| crystal | space group | system | method | work function φ [eV] |
|---|---|---|---|---|
| HfZrS2Te2 | - | Vac(S) (q = 0) defect in a sheet, 36 atoms per supercell | r2SCAN | 4.8 |
| Ni3AgSn2Bi | Cm | (010) surface plane, 4.2 Å thin film | HISS | 4.6 |
| Ti5Pd | P4/mmm | (110) surface plane, 6.1 Å thin film | PBEsol | 4.0 |
| NiCuAl2 | Fm-3m | (110) surface plane, 8.2 Å thin film | PBEsol | 4.7 |